GGA-PBE gives TiWO$_5$ (Pmn2$_1$, No. 31) (remark: without LO-TO splitting) a highest Γ-point phonon frequency of 956 cm-1.
GGA-PBEsol predicts that Ta$_2$VC$_3$ (Immm, No. 71) (remark: without LO-TO splitting) has a highest Γ-point phonon frequency of 708 cm-1.
PET-OMat-S (machine-learned potential) predicts that LaSH (P4/nmm, No. 129) (remark: without LO-TO splitting) has a highest Γ-point phonon frequency of 965 cm-1.
PET-MAD-S 1.6+D3(BJ) (machine-learned potential) predicts that Y$_2$Sc$_2$InN$_5$ (C2/m, No. 12) (remark: without LO-TO splitting) has a highest Γ-point phonon frequency of 602 cm-1.
PET-OMAD-S (machine-learned potential) predicts that CdZn$_4$S$_4$Se (R3m, No. 160) (remark: without LO-TO splitting) has a highest Γ-point phonon frequency of 333 cm-1.
PET-OMat-S (machine-learned potential) predicts that CoAsP (P21) (remark: without LO-TO splitting) has a highest Γ-point phonon frequency of 408 cm-1.
GGA-PBE gives ordered ZnS$_{0.8}$Te$_{0.2}$ (I-4m2, No. 119) (remark: without LO-TO splitting) a highest Γ-point phonon frequency of 308 cm-1.
GGA-PBEsol predicts that CoPdNi (I4mm, No. 107) (remark: without LO-TO splitting) has a highest Γ-point phonon frequency of 268 cm-1.